| Formula | System | Theory | Remark | Result |
|---|---|---|---|---|
| clean Si(001)-2x1, one subsurface Ge just under the site | reaction Si2H6(g) → Si2H5* + H* (dissociative adsorption) at the two atoms of one dimer (bare Si and bare Si), 2.36 nm² cell | HSE06-D3(BJ)//r2SCAN+rVV10 | not checked against measurements | adsorption energy before reaction (negative if bound) -0.84 eV; energy of the product relative to the separated reactants -2.71 eV |
| 2×1-reconstructed clean Si(001) | reaction Si3H8(g) → SiH(SiH3)2* + H* (dissociative adsorption) at the two atoms of one dimer (bare Si and bare Si), 2.36 nm² cell | r2SCAN+rVV10 | not checked against measurements | adsorption energy before reaction (negative if bound) -0.78 eV; energy of the product relative to the separated reactants -2.73 eV |
| clean Si(001)-(2×1) with one As atom in the nearest equivalent top-layer site not bonded to the reaction site | reaction Si2H6(g) → Si2H5* + H* (dissociative adsorption) at the two atoms of one dimer (bare Si and bare Si), 2.36 nm² cell | HSE06-D3(BJ)//r2SCAN+rVV10 | not checked against measurements | adsorption energy before reaction (negative if bound) -0.78 eV; energy of the product relative to the separated reactants -2.78 eV |
| OH-functionalized amorphous SiO2 at 4.1 OH/nm² | etch step (*O)SiF3 + SF4(g) → *OSF3 + SiF4(g) (SF4 breaking the last Si-O back bond; once the site has reacted with 2 HF), at the Si that starts bonded to F at 1.56, F at 1.57, F at 1.57 and O at 1.60 Å, whose 1.60 Å bond breaks, 1.45 nm² cell | rev-vdW-DF2//r2SCAN+rVV10 | not checked against measurements; one patch of a glass that a learned potential made; one site of one small amorphous model; the surface is metastable, as it has a lower form | reactant adsorption energy (negative if bound) -0.42 eV; ΔE (separated reactants → separated products) 0.24 eV; energy of reaction for the most favourable site examined, with reactants and products at infinite separation -0.46 eV; E(adsorbed products) − E(separated reactants) -0.08 eV |
| AlN(10-10), with one NH2 on each top Al and one H on each top N | reaction N-AlMe2* + NH3 → N-AlMe(NH2)* + CH4 (co-reactant's ligand exchange; following N-H* + AlMe3 → N-AlMe2* + CH4; the grafted Al is bonded to one N and one NH2 of the surface), 0.93 nm² cell | ωB97M-V//r2SCAN+rVV10 | not checked against measurements | adsorption energy before reaction (negative if bound) -0.38 eV; ΔE_rxn from the separated reactants to the separated products -0.43 eV; energy of reaction from isolated reactants to isolated products, at the best site identified -1.10 eV; reaction energy to the adsorbed product state, referenced to the separated reactants, before desorption -0.65 eV; E_des (product) 0.23 eV |
| Ge(100)-(2×1) surface with every surface dimer terminated by one Cl per atom | etch step (*Ge)2(*GeCl)GeCl + HCl(g) → (*Ge)(*GeCl)GeCl2 + *GeH (HCl breaking the Ge-Ge back bond), 1.28 nm² cell | HSE06-D3(BJ)//r2SCAN+rVV10 | not checked against measurements | adsorption energy before reaction (negative if bound) -0.17 eV; E(product) − E(separated reactants) 0.42 eV |
| tetragonal SrTiO3(001) exposing a bare SrO surface plane | etch step CH3Cl(g) → CH3 (on 1 O and 1 Sr) + Cl (on 2 Sr) (CH3Cl breaking its C-Cl bond), 1.21 nm² cell | HSE06-D3(BJ)//r2SCAN+rVV10 | not checked against measurements | adsorption energy before reaction (negative if bound) -0.56 eV; E(product) − E(separated reactants) -2.06 eV |
| Si(001)-(2×1):H with one Sn atom in the nearest like top-layer position not directly bonded to the reaction site, which is itself not part of the H coverage | reaction Si2H6(g) → SiH3* + SiH3* (dissociative adsorption) at the two atoms of one dimer (bare Si and bare Si), 2.36 nm² cell | HSE06-D3(BJ)//r2SCAN+rVV10 | not checked against measurements | adsorption energy before reaction (negative if bound) -0.66 eV; energy of the product relative to the separated reactants -2.89 eV |